{"formula": "interstitial H in amorphous In-W oxide (In:W = 5:1)", "case": "mean over sites", "xc": "HSE06 (relaxed in HSE06)", "remark": "a learned potential made the glass; probably too shallow; leaves out levels buried in the valence band, so may be too shallow", "EKS(H, occupied) − EC at charge state -1 [eV]": -2.53}
{"formula": "hydrogen interstitial defect in a-In-W-O, In/W = 14/1", "case": "site-averaged", "xc": "HSE06 (relaxed in HSE06)", "remark": "a learned potential made the glass; probably too shallow; leaves out levels buried in the valence band, so may be too shallow", "EKS(H, occupied) − EC at charge state -1 [eV]": -1.95}